DFT results

the gas-phase dissociative electron attachment e⁻ + Zr(NCO)(OMe)3 → Zr(NCO)(OMe)2 + OCH3⁻ was studied in ωB97M-V//ωB97X-D3(BJ) (remark: not checked against measurements), where its 0 K thermochemical threshold energy equals 3.42 eV. the gas-phase dissociative electron attachment e⁻ + AlMe(NH3) → Al(NH3)⁻ (as loosely held pieces) + CH3 was studied in CCSD(T)//ωB97X-D3(BJ) (remark: not checked against measurements), where its 0 K thermochemical threshold energy equals 2.83 eV. Within PBE0-D3(BJ)//ωB97X-D3(BJ), the gas-phase ion-pair formation e⁻ + MoCl4(OMe) → MoCl3(OMe)⁺ + Cl⁻ + e⁻ (remark: not checked against measurements) is found to have a 0 K thermochemical threshold energy of 6.90 eV. Within CCSD(T)//ωB97X-D3(BJ), gas-phase negative ion formation via e⁻ + GeH2Cl → GeHCl + H⁻ (remark: not checked against measurements) is found to have a 0 K thermochemical threshold energy of 1.19 eV. Within ωB97M-V//ωB97X-D3(BJ), the gas-phase ion-pair formation e⁻ + GaMeBr → GaMe⁺ + Br⁻ + e⁻ (remark: not checked against measurements) is found to have a 0 K thermochemical threshold energy of 6.83 eV. Within ωB97M-V//ωB97X-D3(BJ), the gas-phase ion-pair formation e⁻ + Hf(iPr)(OMe)3 → Hf(OMe)3⁺ + iPr⁻ + e⁻ (remark: not checked against measurements) is found to have a 0 K thermochemical threshold energy of 9.22 eV. Within r²SCAN-D4//ωB97X-D3(BJ), the gas-phase dissociative ionization e⁻ + Fe(C4H6) → Fe⁺ + 1,3-C4H6 + 2 e⁻ (ligand: butadiene) (remark: not checked against measurements; a ground state's spin is unsure) is found to have a 0 K thermochemical threshold energy of 9.33 eV. the gas-phase ion-pair formation e⁻ + ReO2(OMe) → ReO2⁻ + OCH3⁺ (rearranged) + e⁻ was studied in ωB97M-V//ωB97X-D3(BJ) (remark: not checked against measurements), where its 0 K thermochemical threshold energy equals 9.38 eV. Within PBE0-D3(BJ)//ωB97X-D3(BJ), the gas-phase ion-pair formation e⁻ + HfCl4(PH3) → HfCl3(PH3)⁺ + Cl⁻ + e⁻ (remark: not checked against measurements) is found to have a 0 K thermochemical threshold energy of 7.62 eV. Within r²SCAN-D4//ωB97X-D3(BJ), the gas-phase ion-pair dissociation e⁻ + ZnBrI → ZnBr⁺ + I⁻ + e⁻ (remark: not checked against measurements) is found to have a 0 K thermochemical threshold energy of 9.09 eV. Within r²SCAN-D4//ωB97X-D3(BJ), the gas-phase electron–HfCl4(OH2) collision process yielding the HfCl3(OH2)⁺ fragment ion, a neutral Cl atom and 2 free electrons (remark: not checked against measurements) is found to have a 0 K thermochemical threshold energy of 11.23 eV. Within r²SCAN-D4//ωB97X-D3(BJ), the gas-phase dissociative electron attachment e⁻ + Mo(CO)(CNMe) → Mo(CO)⁻ + CNMe (CNMe: methyl isocyanide) (remark: not checked against measurements; a ground state's spin is unsure) is found to have a 0 K thermochemical threshold energy of 1.22 eV. the gas-phase dissociative ionization e⁻ + NHSiMe3 → (CH3)2SiNH⁺ + CH3 + 2 e⁻ (parent molecule: trimethylsilylaminyl radical) was studied in ωB97M-V//ωB97X-D3(BJ) (remark: not checked against measurements), where its 0 K thermochemical threshold energy equals 10.04 eV. the gas-phase dissociative ionization e⁻ + BCl3(NHMe2) → BCl2(NHMe2) + Cl⁺ + 2 e⁻ was studied in PBE0-D3(BJ)//ωB97X-D3(BJ) (remark: not checked against measurements), where its 0 K thermochemical threshold energy equals 17.84 eV. the gas-phase dissociative ionization e⁻ + RuCp(allyl)(CO) → RuCp(allyl)⁺ + CO + 2 e⁻ was studied in B2GP-PLYP-D3(BJ)//ωB97X-D3(BJ) (remark: not checked against measurements), where its 0 K thermochemical threshold energy equals 9.04 eV. Within B2GP-PLYP-D3(BJ)//ωB97X-D3(BJ), the gas-phase dissociative electron attachment e⁻ + Me-amd → CH3NCCH3⁻ + NMe (parent molecule: the neutral radical of the N,N'-dimethylacetamidinato ligand) (remark: not checked against measurements) is found to have a 0 K thermochemical threshold energy of 2.75 eV. the gas-phase dissociative electron attachment e⁻ + Cu(nacnac)(CO) → Cu(CO) + nacnac⁻ (nacnac: N,N'-dimethyl-2,4-pentanediiminato) was studied in ωB97M-V//ωB97X-D3(BJ) (remark: not checked against measurements), where its 0 K thermochemical threshold energy equals 2.69 eV. Within r²SCAN-D4//ωB97X-D3(BJ), the gas-phase dissociative ionization e⁻ + SiF3(OCH2CF3) → SiF2(OCH2CF3)⁺ (rearranged) + F + 2 e⁻ (remark: not checked against measurements) is found to have a 0 K thermochemical threshold energy of 13.42 eV. Within B2GP-PLYP-D3(BJ)//ωB97X-D3(BJ), the gas-phase dissociative electron attachment e⁻ + GeEtCl → GeEt + Cl⁻ (remark: not checked against measurements) is found to have a 0 K thermochemical threshold energy of 0.63 eV. the gas-phase EI fragmentation pathway ClNO + e⁻ → NO + Cl⁺ + 2e⁻ was studied in CCSD(T)//ωB97X-D3(BJ) (remark: not checked against measurements), where its 0 K thermochemical threshold energy equals 14.43 eV. the gas-phase dissociative ionization e⁻ + HfF3(NMe2) → HfF2(NMe2)⁺ + F + 2 e⁻ was studied in ωB97M-V//ωB97X-D3(BJ) (remark: not checked against measurements), where its 0 K thermochemical threshold energy equals 13.71 eV. the gas-phase EI fragmentation pathway TiCl3(NH3) + e⁻ → TiCl2(NH3) + Cl⁺ + 2e⁻ was studied in B2GP-PLYP-D3(BJ)//ωB97X-D3(BJ) (remark: not checked against measurements), where its 0 K thermochemical threshold energy equals 17.39 eV. Within ωB97M-V//ωB97X-D3(BJ), the gas-phase ion-pair formation e⁻ + PH2Me → PHMe⁺ + H⁻ + e⁻ (remark: not checked against measurements) is found to have a 0 K thermochemical threshold energy of 11.23 eV. Within PBE0-D3(BJ)//ωB97X-D3(BJ), gas-phase negative ion formation via e⁻ + TiF2Cl → TiFCl + F⁻ (remark: not checked against measurements) is found to have a 0 K thermochemical threshold energy of 2.90 eV.